Simulation summary

In2CdS2Se2 [C2, monoclinic], neutral V_Cd, vs. pure elements, 35 atoms/cell | HSE06 hybrid DFT (remark: doubtful: it includes the strain energy of another functional's geometry) | formation energy: 4.23 eV